DFT results

Crystal & Case & Theory & Remark & Result \\
\hline
porous OSG (SiCOH) network of composition Si$_{27}$C$_{18}$O$_{45}$H$_{54}$ with three Si atoms for every two methyl groups & reaction Si-O + HBr → Si-Br + H-O of one molecule with one Si-O bond, at one 1.64 Å bond picked for a low transition state, with the attacked Si bonded to 3 O and 1 C, and the leaving O to 2 Si at an angle of 128° to the bond & r2SCAN+rVV10 & the glass is a bond-switching model; rough, as the saddle's unstable mode wasn't resolved & ZPE correction to the barrier measured from the separated reactants (free gas and empty glass) 0.11 eV \\
amorphous SiOCN containing 11 atomic percent hydrogen (modeled as Si$_{40}$O$_{40}$N$_{18}$C$_{10}$H$_{14}$) & reaction Si-N + HCl → Si-Cl + H-N of one molecule with one Si-N bond, at one 1.69 Å bond picked for a low transition state, with the attacked Si bonded to 2 O and 2 N, and the leaving N to 1 H and 2 Si at angles of 117° and 135° to the bond & r2SCAN+rVV10 & the glass is a bond-switching model; the highest of 2 saddles; the attacked bond doesn't fully break; a higher saddle may lie on the way & ZPE correction to the barrier measured from the separated reactants (free gas and empty glass) 0.15 eV \\
phosphosilicate glass (PSG) with P:Si = 1:8 (Si$_{32}$P$_4$O$_{74}$ model) & reaction Si-O + HCl → Si-Cl + H-O of one molecule with one Si-O bond, at one 1.62 Å bond picked as typical, with the attacked Si bonded to 4 O, and the leaving O to 2 Si at an angle of 141° to the bond & r2SCAN+rVV10 & the glass is a bond-switching model; other bonds change too; the highest of 2 saddles; rough, as the saddle's unstable mode wasn't resolved & ZPE correction to the barrier measured from the separated reactants (free gas and empty glass) 0.07 eV \\
Nb$_2$O$_5$ in non-crystalline form & reaction Nb-O + H2O → Nb-OH + H-O of one molecule with one Nb-O bond, at one 2 Å bond picked as typical, with the attacked Nb bonded to 6 O, and the leaving O to 2 Nb at an angle of 163° to the bond & r2SCAN+rVV10 & a learned potential made the glass; other bonds change too; rough, as the saddle's unstable mode wasn't resolved; the attacked bond doesn't fully break & ZPE correction to the barrier measured from the separated reactants (free gas and empty glass) 0.08 eV \\
Al$_2$SiO$_5$ in non-crystalline form & reaction Si-O + H2O → Si-OH + H-O of one molecule with one Si-O bond, at one 1.66 Å bond picked as typical, with the attacked Si bonded to 4 O, and the leaving O to 1 Si and 2 Al at angles of 106° and 116° to the bond & r2SCAN+rVV10 & a learned potential made the glass; other bonds change too; the highest of 2 saddles; rough, as the saddle's unstable mode wasn't resolved; the attacked bond doesn't fully break; a higher saddle may lie on the way & ZPE correction to the barrier measured from the separated reactants (free gas and empty glass) 0.07 eV \\
BPSG with an atomic ratio B:P:Si = 3:2:14 (modeled as Si$_{28}$B$_6$P$_4$O$_{75}$) & reaction B-O + NH3 → B-NH2 + H-O of one molecule with one B-O bond, at one 1.37 Å bond picked for a low transition state, with the attacked B bonded to 3 O, and the leaving O to 1 B and 1 Si at an angle of 144° to the bond & r2SCAN+rVV10 & the glass is a bond-switching model; other bonds change too; the highest of 3 saddles; rough, as the saddle's unstable mode wasn't resolved & ZPE correction to the barrier measured from the separated reactants (free gas and empty glass) 0.16 eV \\
clean Mo(110) & etch step CH3F(g) → CH3 (on 3 Mo) + F (on 3 Mo) (CH3F breaking its C-F bond), 1.12 nm² cell & r2SCAN+rVV10 & - & ΔZPE‡ (separated reactants → TS) -0.13 eV; zero-point correction to ΔE$_r$, infinitely separated reactants to product -0.10 eV \\
NH$_2$/NH-terminated β-Si$_3$N$_4$(0001) (6.0 NH$_2$ nm⁻², 6.0 NH nm⁻²) & reaction N-H* + Si2Cl6 → N-SiCl3* + SiHCl3 (first ligand exchange; SiCl3 = trichlorosilyl), 1.50 nm² cell & r2SCAN+rVV10 & - & difference in zero-point energy between the transition state and the separated reactants -0.11 eV; zero-point vibrational energy (ZPVE) correction to the reaction energy between separated reactants and separated products -0.07 eV \\
MgSiO$_3$ in non-crystalline form & reaction Si-O + H2O → Si-OH + H-O of one molecule with one Si-O bond, at one 1.62 Å bond picked as typical, with the attacked Si bonded to 4 O, and the leaving O to 2 Si at an angle of 122° to the bond & r2SCAN+rVV10 & a learned potential made the glass; other bonds change too; the highest of 2 saddles; rough, as the saddle's unstable mode wasn't resolved; the attacked bond doesn't fully break & ZPE correction to the barrier measured from the separated reactants (free gas and empty glass) 0.08 eV \\
low-density amorphous SiO$_2$ network & reaction Si-O + HF → Si-F + H-O of one molecule with one Si-O bond, at one 1.61 Å bond picked for a low transition state, with the attacked Si bonded to 4 O, and the leaving O to 2 Si at an angle of 125° to the bond & r2SCAN+rVV10 & the glass is a bond-switching model; the highest of 2 saddles & ZPE correction to the barrier measured from the separated reactants (free gas and empty glass) -0.01 eV \\
organosilicate glass (SiCOH) with one methyl group to each Si (modelled as Si22C22O33H66) & reaction Si-O + HCl → Si-Cl + H-O of one molecule with one Si-O bond, at one 1.64 Å bond picked for a low transition state, with the attacked Si bonded to O at 1.61, O at 1.64, O at 1.64 and C at 1.84 Å, and the leaving O to 2 Si at an angle of 127° to the bond & r2SCAN+rVV10 & the glass is a bond-switching model; rough, as the saddle's unstable mode wasn't resolved & ZPE correction to the barrier measured from the separated reactants (free gas and empty glass) 0.12 eV \\
HfAl$_2$O$_5$ in non-crystalline form & reaction Al-O + H2O → Al-OH + H-O of one molecule with one Al-O bond, at one 1.71 Å bond picked for a low transition state, with the attacked Al bonded to 4 O, and the leaving O to 2 Al and 1 Hf at angles of 123° and 128° to the bond & r2SCAN+rVV10 & a learned potential made the glass; other bonds change too; the attacked bond doesn't fully break & ZPE correction to the barrier measured from the separated reactants (free gas and empty glass) 0.03 eV; zero-point energy correction to the reaction energy (relative to the free gas and the empty glass) 0.13 eV \\